amorphous mixed oxide of indium, gallium and zinc in the atomic proportions 1:1:2, H atom (neighbours Ga at 1.69 Å (which has 3 O), Zn at 1.85 Å (3 O), Zn at 1.92 Å (3 O); nearest O at 2.55 and 2.73 Å) at an O vacancy with one H 3.4 Å away (charge 0; as H on metal; the missing O was bonded to 1 Ga and 3 Zn; the metals nearest to the vacant site are Zn at 1.8 Å, Ga at 1.8 Å, Zn at 2.9 Å, Zn at 3.4 Å and Zn at 3.4 Å)
functional: HSE06 on r²SCAN geometries
remark: not checked against measurements; a learned potential made the glass; this form is never the stable one in HSE06
isotropic ¹H hyperfine coupling: 3.2 MHz
principal ¹H hyperfine value (smallest in size): 1.9 MHz
principal ¹H hyperfine value (middle in size): 2.2 MHz
principal ¹H hyperfine value (largest in size): 5.5 MHz

indium phosphide (InP), O-for-P substitution next to a S-for-P substitution, charge +1, spin 1/2, about Cs symmetry, nucleus: In with 4 P at 2.55 to 2.58 Å, 7.05 Å from the atom with the most spin, mean of 2 alike
functional: HSE06 hybrid DFT
remark: this charge is never the stable one; the isotropic part lacks core polarization
principal ¹¹⁵In hyperfine value (smallest in size): 65.2 MHz
principal ¹¹⁵In hyperfine value (middle in size): 66.0 MHz
principal ¹¹⁵In hyperfine value (largest in size): 73.5 MHz

the aqueous cleavage of the Si-O bond of Si(OH)3-OB(OH)3⁻ (a cluster model of borosilicate glass) by OH⁻ with N(CH3)4⁺, 3 further explicit waters, etchant at 1 mol/L, its parts already together, associative path
functional: LC-ωPBE-D3(BJ)/SMD//B3LYP-D4
remark: this method missed its lab check
Gibbs energy barrier at 25 °C (largest rise from the reactants or any minimum reached first): 70.4 kJ/mol
log10 of the Eyring rate per bond in s⁻¹ (25 °C, 1 mol/L of preassociated etchant): 0.5

4H-silicon carbide, Ta-for-C substitution, 4H structure, Ta displaced from the quasi-cubic C site on relaxation, defect charge +2, 1 unpaired spin, no electron-phonon scattering, defect density 1e20 cm^-3, orientationally averaged
functional: r²SCAN + T-matrix and Boltzmann transport
remark: this method missed its lab check on dopants that give free carriers; the defect's scattering is probably a little low; leaves out scattering by the defect's spin or reorientation
lattice thermal conductivity at 300 K (free paths limited by boundaries to 20 nm): 19.9 W/(m K)
lattice thermal conductivity at 300 K (free paths limited by boundaries to 100 nm): 34.5 W/(m K)
lattice thermal conductivity at 300 K (free paths limited by boundaries to 1000 nm): 47.8 W/(m K)

HBr adsorbed on Al/Sc-terminated Al3Sc(111) precovered with 8.6 Br per nm², 1.16 nm² cell
functional: rev-vdW-DF2
remark: this method missed its lab check on clean surfaces; an adsorbed state may be short-lived; it binds differently on the clean surface
change in adsorption energy from the clean surface (positive if weaker): 0.20 eV

reactant complex of the gas-phase protolysis Rh(CH2CHCH2)3 + CH3C(O)OH → Rh(CH2CHCH2)2(CH3C(O)O) + CH3CHCH2, singlet state
functional: PW6B95-D3(BJ)//ωB97X-D3(BJ)
remark: not checked against measurements
enthalpy at 298 K relative to the separated reactants: -28.9 kJ/mol

CH3C(CH2)CH2 adsorbed on Hf/N-terminated HfN(100)
functional: optB88-vdW//rev-vdW-DF2
remark: the same calculation in rev-vdW-DF2 missed its lab check
formation energy (against CH4(g) and H2(g)): 1.88 eV

Br adsorbed on clean W(110), coverage 10.6 nm⁻², removal of one surface atom as WBr(g), surface unit cell of 0.85 nm²
functional: RPBE//r²SCAN+rVV10
remark: not checked against measurements; an upper bound
removal energy (at the easiest site found, with any ligands taken from the surface): 6.37 eV